First-principles data

| Crystal | Space group | Method | Result |
|---|---|---|---|
| Ag2HgSnS4 | I-42m | r²SCAN+rVV10 | rms displacement along one axis at 0 K (Ag) 0.061 Å; rms displacement along one axis at 0 K (Hg) 0.049 Å; rms displacement along one axis at 0 K (Sn) 0.041 Å; rms displacement along one axis at 0 K (S) 0.057 Å |
| Al2BiAs | I-42d | r²SCAN+rVV10 | rms displacement along one axis at 0 K (Al) 0.054 Å; rms displacement along one axis at 0 K (Bi) 0.035 Å; rms displacement along one axis at 0 K (As) 0.043 Å |
| NbCl4 | C2/m | r²SCAN+rVV10 | rms displacement along one axis at 0 K (Nb) 0.041 Å; rms displacement along one axis at 0 K (Cl) 0.060 Å |
| CaZn2TeO6 | R3 | DFT (r2SCAN) | rms displacement along one axis at 0 K (Ca) 0.046 Å; rms displacement along one axis at 0 K (Zn) 0.046 Å; rms displacement along one axis at 0 K (Te) 0.029 Å; rms displacement along one axis at 0 K (O) 0.058 Å |
| helvine (Be3Mn4Si3O12S) | - | r²SCAN+U | rms displacement along one axis at 0 K (Be) 0.058 Å; rms displacement along one axis at 0 K (Mn) 0.045 Å; rms displacement along one axis at 0 K (Si) 0.041 Å; rms displacement along one axis at 0 K (O) 0.055 Å; rms displacement along one axis at 0 K (S) 0.051 Å |
| K2Mn3(HPO3)4 | R-3m | r²SCAN+U | rms displacement along one axis at 0 K (K) 0.060 Å; rms displacement along one axis at 0 K (Mn) 0.046 Å; rms displacement along one axis at 0 K (H) 0.130 Å; rms displacement along one axis at 0 K (P) 0.045 Å; rms displacement along one axis at 0 K (O) 0.064 Å |
| AgCrSnS4 | Imma | DFT (r2SCAN) | rms displacement along one axis at 0 K (Ag) 0.046 Å; rms displacement along one axis at 0 K (Cr) 0.042 Å; rms displacement along one axis at 0 K (Sn) 0.038 Å; rms displacement along one axis at 0 K (S) 0.049 Å |
| schafarzikite-type ZnSb2O4 | - | DFT (r2SCAN) | rms displacement along one axis at 0 K (Zn) 0.044 Å; rms displacement along one axis at 0 K (Sb) 0.038 Å; rms displacement along one axis at 0 K (O) 0.062 Å |